Simulation summary

1. gas-phase dissociation IrCp(NCMe) → Ir(NCMe) + Cp, NCMe: acetonitrile: PBE0-D3(BJ)//ωB97X-D3(BJ) (remark: not checked against measurements) BDE at 0 K 3.50 eV
2. Si(111) with a full layer of H, one on each top Si atom, etch step (*Si)3SiH + HF(g) + H2O(g) → (*Si)2SiHF + *SiH + H2O(g) (HF breaking the Si-Si back bond, with H2O as the proton's relay), cell area 1.15 nm²: r2SCAN+rVV10 (remark: this method missed its lab check on barriers) activation energy from the adsorbed state 2.01 eV, transition state energy with respect to the separated reactants 1.33 eV, reverse barrier from the adsorbed products 1.85 eV
3. amorphous 4:1:1 indium-gallium-zinc oxide, O atom (bonded to 4 In; 2.76 Å from the defect) at an O vacancy holding two H (charge 0; as two H on metals; the missing O was bonded to 4 In; nearest metals In at 2.2 Å, In at 2.2 Å, In at 2.2 Å, In at 2.3 Å and In at 3.7 Å): LAK on r2SCAN geometries (remark: such values missed their lab check; a learned potential made the glass; includes a lasting rearrangement of the glass) ¹⁷O quadrupolar coupling constant C_Q -2.67 MHz
4. gaseous GaF2(C2H5): ωB97M-V//r2SCAN+rVV10 (remark: only r2SCAN+rVV10 has a lab check's verdict) ΔE_dimerization per dimer (negative if bound) -1.82 eV
5. the gas-phase reaction Zn(OtBu)2 + HF → ZnF(OtBu) + tBuOH: PBE0-D3(BJ) (remark: not checked against measurements) molar enthalpy of reaction, Δ_rH_m, at 298 K -28.7 kJ mol⁻¹, molar reaction entropy Δ_rS_m at 298 K and 1 bar 34 J/(mol K)
6. free-standing ZrO2 slab (parent phase: polar orthorhombic Pca21, orientation: (001), cation layers: 2), polar axis along c, F⁻ added to the positive face and F substituted for O on the negative face, 1 of each per 27 Å² cell, face polarity as cut: PBEsol on r2SCAN+rVV10 geometries (remark: not checked against measurements) energy of the uncleaved crystal above the bulk monoclinic phase (space group P21/c) 52.3 meV per cation
7. excess Ru atom in non-crystalline Zr2Al2O7, net charge +2, mean of the cells: r²SCAN (remark: a learned potential made the glass) q_Bader(Ru) at the migration saddle 1.04 e, N↑ − N↓ at the saddle point of migration 0 μB, distance from Ru to its nearest atom at the transition state of migration 1.95 Å, glass strain energy at the top of the migration barrier 4.42 eV
8. amorphous In-Zn oxide (In:Zn = 1:3), O atom (bonded to 1 In and 3 Zn at 1.95 to 2.19 Å), defect-free, quenched sample 1: LAK on r2SCAN geometries (remark: such values missed their lab check; a learned potential made the glass) ¹⁷O quadrupolar coupling constant C_Q 2.95 MHz
9. dried amorphous SiO2 surface with strained, exposed Si and a free OH density of 1.4 nm⁻², C atom (in C5HF6O2; bonded to 3 F and C; C-F 1.33 to 1.35 Å, C-C 1.55 Å) of reacted hexafluoroacetylacetone (enol) (split into C5HF6O2 (on Si) and H (on O)), surface coverage 0.69 nm⁻²: PBEsol ΔSCF on r2SCAN+rVV10 geometries (remark: its lab check passed, but had no case like this; one small patch, and a learned potential made the glass; the surface is metastable, as it has a lower form; other products may be lower) C 1s BE (vs. E_vac of the adsorbate-free surface, one-point calibration to experiment) 297.76 eV
10. wurtzite AlN in P63mc, nitrogen self-interstitial (N_i), charge +1, spin 1, about Cs symmetry, nucleus: Al with 4 N at 1.84 to 1.89 Å, 1.89 Å from the atom with the most spin, mean of 2 alike: DD-PBE0 on HSE06 geometries (remark: the isotropic part lacks core polarization) a_iso(²⁷Al) 21.8 MHz, axial part b of the aluminum-27 hyperfine interaction (A∥ = A_iso + 2b) 4.45 MHz
11. AlH(CH3)(ads) → AlH(ads) + CH3(ads) on Al3Ta(110) with Al termination: r2SCAN+rVV10//rev-vdW-DF2 (remark: the same calculation in rev-vdW-DF2 missed its lab check; the top lies below the separated reactants or products) intrinsic activation energy of the surface step, from the adsorbed reactant 0.90 eV
12. a-HfO2 with OH coverage of 6.7 nm⁻², surface O atom (bonded to Hf, and to Si of the adsorbate; accepting an H bond from O; 1.1 Å below the adsorbate-free surface's top heavy atom) beside reacted Si2Cl6 (split into Cl5Si2 (on O) and Cl (with no bond to the surface)), surface coverage 0.84 nm⁻²: HSE06 ΔSCF on r2SCAN+rVV10 geometries (remark: its lab check passed, but had no case like this; one small patch, and a learned potential made the glass; other products may be lower) O 1s BE (vs. E_vac of the adsorbate-free surface, one-point calibration to experiment) 535.63 eV, O 1s binding energy shift relative to the substrate peak 1.28 eV